DFT results

Compound	Case	Theory	Remark	Uncorrected formation energy of the extra O referenced to O2 at 0 K [eV]
orthorhombic (Pca2_1) Hf0.5Zr0.5O2(001) ferroelectric capacitor with Ti-terminated TiN(111) electrodes at zero bias	8 cation planes thick, ordered alloy, rock-salt TiN strained to fit the film, abrupt single-domain model, polarization counted from cubic fluorite, polarized from bottom to top, with one added O atom between cation planes 6 and 7 from the bottom, one per 79 Å², neutral cell	LDA on r2SCAN+rVV10 geometries	not checked against measurements; the film became distorted at an interface	-4.74